Simulation summary

At the DFT (r2SCAN) level, KTlGe (space group P-6m2, No. 187) shows a DOS near E_F (about ±0.2 eV) of 0.097 states/eV per atom.
According to DFT (PBEsol), IrPdCuAl (space group F-43m, No. 216) (-0.5% uniaxial strain along [110]) has a DOS near E_F (about ±0.2 eV) of 0.376 states/eV per atom, an average electron speed at the Fermi level of 5.416 10⁵ m/s, a strain energy of 0.208 meV per atom and a uniaxial stress (tension positive) of -1.036 GPa.
According to DFT (r2SCAN), VCrPt4 (space group Pmmm, No. 47) (-1.5% uniaxial strain along [010]) (remark: doubtful) has a DOS near E_F (about ±0.2 eV) of 0.756 states/eV per atom, a near-E_F spin polarization of 24.04 %, a largest on-site spin moment of 2.813 μ_B, a strain energy of 1.717 meV per atom and a uniaxial stress (tension positive) of -2.432 GPa.
According to MS2, Y3CuAl3Sn2 (space group P-62m, No. 189) has a DOS near E_F (about ±0.2 eV) of 0.461 states/eV per atom.
According to DFT (r2SCAN), Zr2NbIr2 (space group Immm, No. 71) (on the lattice of Zr2NbCo2) has a DOS near E_F (about ±0.2 eV) of 0.704 states/eV per atom.
At the DFT (PBEsol) level, YScCTe (space group P-3m1, No. 164) shows a DOS near E_F (about ±0.2 eV) of 0.262 states/eV per atom, a G_VRH of 60.21 GPa, a VRH Young's modulus of 150.5 GPa, an elastic stiffness c11 of 164.2 GPa, an elastic stiffness c12 of 54.04 GPa and an elastic stiffness c13 of 71.47 GPa.
At the r2SCAN+rVV10 level, Ag5Pt (space group Cmmm) (on the lattice of Rh5Pt) shows a DOS near E_F (about ±0.2 eV) of 0.221 states/eV per atom.
At the HSE12s level, MgLaCu2 (space group Fm-3m, No. 225) (+3.6% biaxial strain in the (111) plane, other dimensions held) shows a DOS near E_F (about ±0.2 eV) of 0.801 states/eV per atom, an average electron speed at the Fermi level of 4.217 10⁵ m/s and a mean in-plane stress (negative in compression) of 3.241 GPa.